{"formula": "α-AlH3", "case": "(11-20) facet, 6.6 Å thick film", "xc": "MACE-MPA-0+D3(BJ) (machine-learned potential)", "surface energy γ [J/m2]": 0.85}
{"formula": "tetragonal ZnBeO2", "sg": "I-42d", "case": "(110) facet, 4.6 Å thick film", "xc": "HSE06@PBE", "ionisation energy [eV]": 7.65}
{"formula": "Be3ZnS2Se2", "sg": "R3m", "xc": "DFT-PBEsol", "ΘD (elastic) [K]": 453.8}
{"formula": "monoclinic ordered Rb0.5Li0.5F", "sg": "C2/c", "xc": "DFT-PBE", "remark": "doubtful: it includes the strain energy of another functional's geometry", "formation energy [eV per atom]": -2.95}